alpha-quartz SiO2 (P3221), interstitial H next to interstitial O, charge 0, spin 1/2, about C1 symmetry, nucleus: O with 2 Si at 1.60 to 1.61 Å, 2.32 Å from the atom with the most spin / HSE06 / ¹⁷O HFC principal value Aii (lowest in magnitude) -20.1 MHz / intermediate-magnitude principal value of the ¹⁷O hyperfine tensor -20.3 MHz / largest-magnitude principal value of the ¹⁷O hyperfine tensor -54.2 MHz / A_iso^core(¹⁷O) 8.68 MHz
an interstitial O2 molecule in amorphous InGaZnO4 of low density (5.53 g/cm³), at a site beside a void where it rests at charge 0 as a triplet O2 molecule, with O bonded to no metal, and O bonded to no metal, Fermi level at the conduction band minimum, against O2 gas / DD-PBE0 (remark: a learned potential made the glass; not checked against measurements, and a related check on crystals missed; without dispersion; one site in one model) / energy of formation for charge state 0 0.61 eV / energy of formation for charge state -2 -1.40 eV